First-principles data

Calculations on RuO4 adsorbed on a full inhibitor layer of butanoic acid (bound by nPrCOOH → C4H7O2* + ½ H2; 5.6 per nm²), less one molecule per cell, on clean (100)-oriented TiN surface (1.78 nm² cell, gas at 10 Pa) with transition-state theory on optB88-vdW//r2SCAN+rVV10 (remark: not checked against measurements; with estimated vibrations) yield a log10 of the equilibrium fractional coverage by the intact molecule, ignoring reactions (250 °C) of 0.0. With r2SCAN+rVV10, we obtain for tricarbonyl(trimethylenemethane)ruthenium adsorbed on a full inhibitor layer of 3-hexyne (bound by hexyne + H* → C6H11*; 2.8 per nm²) on wurtzite CoO(0001) with 5.7 bridging OH per nm² (a model of cobalt's native oxide) (1.40 nm² cell) (remark: not checked against measurements) a molecular adsorption energy (negative if bound) of -0.40 eV. Calculations on the reaction AlMe2(OiPr) → AlC4H10O* + CH3* (AlMe2(OiPr) = isopropoxodimethylaluminium) at a full inhibitor layer of butanethiol (bound by BuSH → C4H9S* + ½ H2; 6.1 per nm²) on bare W(110) (1.48 nm² cell, gas at 10 Pa) with transition-state theory on rev-vdW-DF2//r2SCAN+rVV10 (remark: not checked against measurements; from a constrained structure, not a true saddle; the final products' energy is unknown; the inhibitors move aside, over an unknown barrier; the top may be a constrained point on the way into the layer; with estimated vibrations) yield a log10 of the net rate per site in s⁻¹, ignoring competing reactions (150 °C) of -42.7, a log10 of the net rate per site in s⁻¹, ignoring competing reactions (250 °C) of -35.1 and a log10 of the net rate per site in s⁻¹, ignoring competing reactions (350 °C) of -29.9. Calculations on the reaction O-H* + Ru(EtCp)2 → O-Ru(EtCp)* + EtCpH (Ru(EtCp)2 = bis(ethylcyclopentadienyl)ruthenium) at a full inhibitor layer of hexamethyldisilazane (bound by SiMe3(NHSiMe3) + H* → SiC3H9* + SiC3H11N; 2.8 per nm²), less one molecule per cell, on amorphous SiO2 with 4.1 OH per nm² (1.45 nm² cell, gas at 10 Pa) with transition-state theory on r2SCAN+rVV10 (remark: not checked against measurements; one patch of a glass that a learned potential made; the slab has a lower form; with estimated vibrations) yield a log10 of the prefactor of desorption of the gaseous product in s⁻¹ (250 °C) of 20.5. Calculations on the reaction Mo(CO)3(cht·H)* + H2 → MoH(CO)3(cht·H)* + H* (with that H on an atom that held the fragment) on amorphous WO3 with 4.1 OH per nm² (a model of tungsten's native oxide), carrying the product of O-H* + Mo(cht)(CO)3 → O-Mo(CO)3(cht·H)* (1.46 nm² cell, gas at 10 Pa) with transition-state theory on r2SCAN+rVV10 (remark: not checked against measurements; a lower path may exist; an unconfirmed saddle; one patch of a glass that a learned potential made; the precursor's own reaction is doubtful; with estimated vibrations) yield a log10 of the prefactor of the reaction from the adsorbed state in s⁻¹ (250 °C) of 9.9 and a log10 of the rate constant of the reaction from the adsorbed state in s⁻¹ (250 °C) of -1.8. Calculations on the reaction C5H14NSi* → CH2* + C4H12NSi* at a full inhibitor layer of (dimethylamino)trimethylsilane (bound by SiMe3(NMe2) → SiC5H14N* + ½ H2; 2.0 per nm²) on clean Cu(100) (1.01 nm² cell) with transition-state theory on rev-vdW-DF2//r2SCAN+rVV10 (remark: r2SCAN+rVV10 missed its lab check on layers' densities and losses; an unconfirmed saddle; faster ways of decomposing weren't searched; the product can fall back, so it assumes a further step that takes 1 s; the products may lie far above their lowest places; with estimated vibrations) yield a log10 of the net rate per site in s⁻¹, ignoring competing reactions (150 °C) of -12.0, a log10 of the net rate per site in s⁻¹, ignoring competing reactions (250 °C) of -9.7, a log10 of the net rate per site in s⁻¹, ignoring competing reactions (350 °C) of -8.1 and a log10 of the net rate per site in s⁻¹, ignoring competing reactions (450 °C) of -7.0. Calculations on the reaction Ru(acac)3 → C15H20O6Ru* + H* (by C-H scission; Ru(acac)3 = tris(acetylacetonato)ruthenium) on clean Pt(111) (1.67 nm² cell) with r2SCAN+rVV10 (remark: this method missed its lab check on barriers; its electronic state is in doubt; the adsorbed molecule has a nearly broken bond) yield an activation barrier (from the adsorbed state) of 1.32 eV. With RPBE//r2SCAN+rVV10, we obtain for the reaction RuCp2 → Ru(C5H5)* + C5H5* (RuCp2 = bis(cyclopentadienyl)ruthenium) on clean Co(0001) (0.84 nm² cell) (remark: r2SCAN+rVV10 missed its lab check on barriers; a higher saddle may lie on the way; crowded by its periodic images) a transition-state energy (relative to the separated reactants) of 1.80 eV. With transition-state theory on optB88-vdW//r2SCAN+rVV10, we obtain for the reaction HfCl4 → HfCl3* + Cl* at a full inhibitor layer of butyltrihydroxysilane (bound by Si(nBu)(OH)3 + OH* → SiC4H11O3* + H2O; 4.2 per nm²), less one molecule per cell, on amorphous HfO2 with 6.7×10¹⁴ OH/cm² (1.19 nm² cell, gas at 10 Pa) (remark: not checked against measurements; from a constrained structure, not a true saddle; one patch of a glass that a learned potential made; the inhibitors move aside, over an unknown barrier; the reference layer relaxed to a lower form; the top may be a constrained point on the way into the layer; with estimated vibrations) a log10 of the rate constant of the reaction from the adsorbed state in s⁻¹ (250 °C) of 4.7. Calculations on the reaction [C7H5O2]* + MoO2Cl2 → Cl* + [C7H5O2]MoO2Cl at a full inhibitor layer of benzoic acid (bound by PhCOOH + NH2* → C7H5O2* + NH3; 4.3 per nm²), less one molecule per cell, on amorphous Si3N4 film surface with NH2 and NH site densities of 4.3 and 4.3 nm⁻², respectively (1.16 nm² cell) with HSE06-D3(BJ)//r2SCAN+rVV10 (remark: not checked against measurements; its edge-sharing tetrahedra may be unusually reactive; one patch of a glass that a learned potential made; the slab has a lower form) yield a reaction energy (from the separated reactants to the adsorbed products) of -0.15 eV. With r2SCAN+rVV10, we obtain for the reaction Ru(PhEt)(Et-chd) → C16H21Ru* + H* (by C-H scission, with further changes of bonds; Ru(PhEt)(Et-chd) = (1-ethyl-1,4-cyclohexadiene)(ethylbenzene)ruthenium) on clean (001) surface of C54-type TiSi2 (1.57 nm² cell) (remark: this method missed its lab check on barriers; a lower path may exist; crowded by its periodic images; other bonds change too; the slab has a lower form) a transition-state energy (relative to the separated reactants) of -2.69 eV. With optB88-vdW//r2SCAN+rVV10, we obtain for the reaction HfCp(NMe2)3 → Hf(C5H5)(NMe2)2* + NMe2* (HfCp(NMe2)3 = (cyclopentadienyl)tris(dimethylamido)hafnium) at a full inhibitor layer of butyl(dimethylamino)dimethylsilane (bound by SiMe2(nBu)(NMe2) → SiC8H20N* + ½ H2; 1.9 per nm²) on bare Ru(0001) (1.57 nm² cell) (remark: not checked against measurements; a product has no bond to the surface, and might desorb; other bonds change too; the inhibitors move aside, over an unknown barrier) a reaction energy (from the separated reactants to the adsorbed products) of 0.23 eV. With optB88-vdW//r2SCAN+rVV10, we obtain for the reaction [C4H11O3Si]H* + MoCl5 → [C4H11O3Si]MoCl4* + HCl at a full inhibitor layer of butyltrihydroxysilane (bound by Si(nBu)(OH)3 → SiC4H11O3* + ½ H2; 5.2 per nm²) on clean Mo(110) (1.54 nm² cell) (remark: not checked against measurements; an unconfirmed saddle; the reference layer relaxed to a lower form) a transition-state energy (relative to the separated reactants) of -0.09 eV. With r2SCAN+rVV10, we obtain for the reaction O-[C4H12NSi]* + HfCl4 → O-HfCl3* + [C4H12NSi]Cl at a full inhibitor layer of bis(dimethylamino)dimethylsilane (bound by SiMe2(NMe2)2 + H* → SiC4H12N* + C2H7N; 2.0 per nm²) on amorphous MoO3, OH coverage 4.1 nm⁻² (native MoOx model) (1.46 nm² cell) (remark: not checked against measurements; an unconfirmed saddle; one patch of a glass that a learned potential made) a transition-state energy (relative to the separated reactants) of 0.02 eV and an activation barrier (from the adsorbed state) of 1.17 eV. Calculations on bis(ethylcyclopentadienyl)ruthenium adsorbed on bare tetragonal W2N(001), of the β-Mo2N type (1.46 nm² cell) with transition-state theory on rev-vdW-DF2//r2SCAN+rVV10 (remark: not checked against measurements; crowded by its periodic images; its electronic state is in doubt; the adsorbed molecule has a nearly broken bond; the slab has a lower form) yield a Arrhenius activation energy of molecular desorption (250 °C) of 3.79 eV, a log10 of the rate constant of molecular desorption in s⁻¹ (150 °C) of -25.4, a log10 of the rate constant of molecular desorption in s⁻¹ (250 °C) of -16.8, a log10 of the rate constant of molecular desorption in s⁻¹ (350 °C) of -10.9 and a log10 of the rate constant of molecular desorption in s⁻¹ (450 °C) of -6.7. Calculations on the reaction [C6H6N]* + GaCl3 → Cl* + [C6H6N]GaCl2 at a full inhibitor layer of aniline (bound by aniline + OH* → C6H6N* + H2O; 4.5 per nm²), less one molecule per cell, on amorphous Al2O3 with 7.2×10¹⁴ OH/cm² (1.11 nm² cell) with HSE06-D3(BJ)//r2SCAN+rVV10 (remark: not checked against measurements; one patch of a glass that a learned potential made; the slab has a lower form) yield a reaction energy (from the separated reactants to the separated products) of 0.32 eV. With transition-state theory on r2SCAN+rVV10, we obtain for bis(ethylcyclopentadienyl)ruthenium adsorbed on a full inhibitor layer of aniline (bound by aniline + OH* → C6H6N* + H2O; 3.3 per nm²) on hydroxylated hexagonal La2O3(0001), with 10.0 OH per nm² (1.20 nm² cell) (remark: not checked against measurements; the slab has a lower form; the surface has many forms, and lower ones may exist; with estimated vibrations) a Arrhenius activation energy of molecular desorption (250 °C) of 0.67 eV, a log10 of the prefactor of molecular desorption in s⁻¹ (250 °C) of 18.2, a log10 of the rate constant of molecular desorption in s⁻¹ (150 °C) of 10.2, a log10 of the rate constant of molecular desorption in s⁻¹ (250 °C) of 11.8 and a log10 of the rate constant of molecular desorption in s⁻¹ (350 °C) of 12.8. With optB88-vdW//r2SCAN+rVV10, we obtain for the reaction Si-H* + SnCl4 → Si-SnCl3* + HCl on Si(100)-(2×1), with one H on each dimer atom (1.18 nm² cell) (remark: r2SCAN+rVV10 missed its lab check on barriers; an approximate top, which may be no true saddle) an activation barrier (from the adsorbed state) of 1.08 eV and a transition-state energy (relative to the separated reactants) of 0.58 eV. With r2SCAN+rVV10, we obtain for MoCl5 adsorbed on a full inhibitor layer of butylphosphonic acid (bound by BuPO3H2 → PC4H10O3* + ½ H2; 5.2 per nm²) on bare cubic TaN(100), distorted (1.54 nm² cell) (remark: not checked against measurements; its electronic state is in doubt; the adsorbed precursor is ionized, so this holds only at about one per cell; the ideal slab's distortion is peculiar to this cell) a molecular adsorption energy (negative if bound) of -2.20 eV.